Within ωB97X-D3(BJ), the gas-phase protolysis WCl6 + HBr → WBrCl5 + HCl is found to have a reaction entropy at 298 K and 1 bar of 13.3 J/(mol K) and a zero-point contribution to the reaction enthalpy of 0.4 kJ/mol.

the gas-phase formation of Ge(NH2)4 and H2 from GeH(NH2)3 and NH3 by protonolysis was studied in ωB97X-D3(BJ), where its reaction entropy at 298 K and 1 bar equals -44.8 J/(mol K) and its zero-point contribution to the reaction enthalpy equals -15.3 kJ/mol.

the gas-phase addition Mo((CH3)3CN)2Cl2 + H2 → MoH((CH3)3CNH)((CH3)3CN)Cl2 was studied in ωB97X-D3(BJ), where its reaction entropy at 298 K and 1 bar equals -115.2 J/(mol K) and its zero-point contribution to the reaction enthalpy equals 25.7 kJ/mol.

Within ωB97X-D3(BJ), the gas-phase ligand exchange Pt(CH3)2(cod) + AlI3 → Pt(CH3)(cod)I + Al(CH3)I2 (cod: 1,5-cyclooctadiene) is found to have a reaction entropy at 298 K and 1 bar of 27.3 J/(mol K) and a zero-point contribution to the reaction enthalpy of -1.3 kJ/mol.

Within ωB97X-D3(BJ), the gas-phase protolysis YCl3 + CH3CH(CH3)OH → Y(CH3CH(CH3)O)Cl2 + HCl is found to have a reaction entropy at 298 K and 1 bar of -10.5 J/(mol K) and a zero-point contribution to the reaction enthalpy of -11.8 kJ/mol.

Within ωB97X-D3(BJ), the gas-phase abstraction Co(Me-amd)2 + CH3 → Co(CH3NC(CH3)NCH2)(Me-amd) + CH4 (Me-amd: N,N'-dimethylacetamidinate) (remark: spin-contaminated) is found to have a reaction entropy at 298 K and 1 bar of -9.1 J/(mol K) and a zero-point contribution to the reaction enthalpy of 7.6 kJ/mol.

the gas-phase abstraction Pt(acac)2 + Cl → Pt(CH3C(O)CHC(CH2)O)(acac) + HCl (acac: acetylacetonate) was studied in ωB97X-D3(BJ), where its reaction entropy at 298 K and 1 bar equals 30.0 J/(mol K) and its zero-point contribution to the reaction enthalpy equals -17.2 kJ/mol.

the gas-phase protolysis Pt(CH3)CpI2 + HI → PtCpI3 + CH4 was studied in ωB97X-D3(BJ), where its reaction entropy at 298 K and 1 bar equals -1.1 J/(mol K) and its zero-point contribution to the reaction enthalpy equals 6.4 kJ/mol.

Within ωB97X-D3(BJ), the gas-phase formation of TaH2Br3 and HBr from TaHBr4 and H2 by protonolysis is found to have a reaction entropy at 298 K and 1 bar of 30.9 J/(mol K) and a zero-point contribution to the reaction enthalpy of 6.7 kJ/mol.

the gas-phase ligand exchange Ti(C2H5)F3 + Zn(C2H5)2 → Ti(C2H5)2F2 + Zn(C2H5)F was studied in ωB97X-D3(BJ), where its reaction entropy at 298 K and 1 bar equals -3.4 J/(mol K) and its zero-point contribution to the reaction enthalpy equals -2.2 kJ/mol.

the gas-phase abstraction Cu(P(CH3)3)(acac) + NH2 → Cu(P(CH2)(CH3)2)(acac) + NH3 (acac: acetylacetonate) was studied in ωB97X-D3(BJ), where its reaction entropy at 298 K and 1 bar equals -5.4 J/(mol K) and its zero-point contribution to the reaction enthalpy equals 6.4 kJ/mol.

the gas-phase protolysis SiHCl2N(CH3)2 + HCl → SiCl3N(CH3)2 + H2 was studied in ωB97X-D3(BJ), where its reaction entropy at 298 K and 1 bar equals -31.5 J/(mol K) and its zero-point contribution to the reaction enthalpy equals -9.4 kJ/mol.

Within ωB97X-D3(BJ), the gas-phase formation of Ta(NH2NH)(CH3)2Cl2 and CH4 from Ta(CH3)3Cl2 and N2H4 by protonolysis is found to have a reaction entropy at 298 K and 1 bar of -35.6 J/(mol K) and a zero-point contribution to the reaction enthalpy of 3.5 kJ/mol.

Within ωB97X-D3(BJ), the gas-phase ligand exchange Ni(acac)2 + Al(CH3)3 → Ni(acac)(CH3) + Al(acac)(CH3)2 (acac: acetylacetonate) (remark: a ground state's spin is unsure) is found to have a reaction entropy at 298 K and 1 bar of 1.7 J/(mol K) and a zero-point contribution to the reaction enthalpy of 2.7 kJ/mol.

Within ωB97X-D3(BJ), the metathesis reaction WH2(O)F2 + BH3 → WH3(O)F + BH2F in the gas phase is found to have a reaction entropy at 298 K and 1 bar of 13.6 J/(mol K) and a zero-point contribution to the reaction enthalpy of 4.0 kJ/mol.

Within ωB97X-D3(BJ), the gas-phase ligand exchange RuHF4 + AlH3 → RuH2F3 + AlH2F (remark: a species has a lower, rearranged form; a species is a high-lying doublet, not what would really form) is found to have a reaction entropy at 298 K and 1 bar of 22.7 J/(mol K) and a zero-point contribution to the reaction enthalpy of 7.5 kJ/mol.